Computed values

[HSE06 ΔSCF on r2SCAN+rVV10 geometries] amorphous InGaZnO4 with 6.9 OH per nm², surface O atom (bonded to 2 H and Zn; donating an H bond to Cl, donating an H bond to O; 0.2 Å below the adsorbate-free surface's top heavy atom) beside reacted HCl (split into Cl (on In) and H (on O)), coverage 0.86 per nm² (remark: its lab check passed, but had no case like this; one small patch, and a learned potential made the glass; the surface is metastable, as it has a lower form; other products may be lower): core-level O 1s binding energy (from the vacuum level of the adsorbate-free surface, calibrated to one measured line) = 537.45 eV, core-level O 1s binding-energy shift (relative to the substrate's own line) = 2.92 eV